We ran r2SCAN meta-GGA on calcite LuBO₃ and found that its density is 6.89 g/cm³, its energy above competing phases is 13 meV/atom and its cohesive energy is 7.13 eV/atom. Measurements on LuBO3 (phase not stated) find a density of 6.9 g/cm³. When Ba₄GeTe₂ (I4̄2d) is calculated with r²SCAN+rVV10, the density is 5.31 g/cm³ and the cohesive energy is 4.05 eV/atom.